| Formula | Symmetry | Case | Theory | Remark | ΔEf [eV per atom] | expt. |
|---|---|---|---|---|---|---|
| RbPbI2Br | P4/mmm | - | PET-OMat-S (machine-learned potential) | - | -1.2 | - |
| lithium auride | R-3m | - | PBE+D3 | doubtful: it includes the strain energy of another functional's geometry | -0.4 | - |
| ordered Hf0.5Zr0.5O2 | Pmmn | - | DFT (LDA) | - | -3.9 | - |
| SrCaTi2O6 | Cmcm | - | revPBE | - | -3.2 | - |
| Ge4WPbO8 | P2/m | - | RPBE | doubtful: it includes the strain energy of another functional's geometry | -1.1 | - |
| lanthanum aluminate | I4/mcm | - | optB88-vdW | - | -3.7 | La2Al2O6 (R-3c): formation enthalpy -3588 kJ/mol (298 K) |
| NiPtCu6 | Fm-3m | - | vdW-DF-cx | - | 0.0 | - |
| TaSnMo2Se8 | P-6m2 | - | rVV10 | doubtful: it includes the strain energy of another functional's geometry | -0.4 | - |
| TaTi2C2Si | P-6m2 | - | SevenNet-0 (machine-learned potential) | - | -0.8 | - |
| Y3Sc3FeSb2 | Amm2 | - | vdW-DF-C09 | - | -0.6 | - |
| Pb4Sn2P2O13 | Imm2 | - | DFT (PBE) | - | -1.5 | - |
| Fe2Co3Ag3 | P4mm | - | SevenNet-l3i5 (machine-learned potential) | - | 0.2 | - |
| Cd2SO | P4/mmm | - | DFT (PBE) | doubtful: it includes the strain energy of another functional's geometry | -0.6 | - |
| cubic pyrochlore cadmium pyroniobate | - | - | DFT (PBEsol) | - | -2.2 | - |
| V3Mn3Sn2 | Amm2 | - | SevenNet-l3i5 (machine-learned potential) | - | 0.0 | - |
| MnGa | Pm-3m | - | DFT (PBE) | - | 0.0 | - |
| Cr2MnB2 | Pnnm | - | DFT (PBE) | - | -0.4 | - |
| Sr2SnTiO6 | I4/m | - | DFT (r2SCAN) | - | -3.0 | - |
| CaSrHf2O6 | Amm2 | - | DFT (PBEsol) | doubtful: it includes the strain energy of another functional's geometry | -3.3 | - |
| InAu3S2 | Pmma | - | r2SCAN+D3(BJ) | doubtful: it includes the strain energy of another functional's geometry | -0.1 | - |
| TaSbS5 | Pm | - | DFT (PBE) | - | -0.4 | - |
| EuBi3 | P4/mmm | - | SevenNet-l3i5 (machine-learned potential) | - | -0.5 | - |
| SeS | C2 | C2 order with 100% unlike pairs | PBEsol+D3 | - | 0.0 | - |
| InAlO3 | I4/mcm | - | SevenNet-0+D3(BJ) (machine-learned potential) | - | -2.2 | - |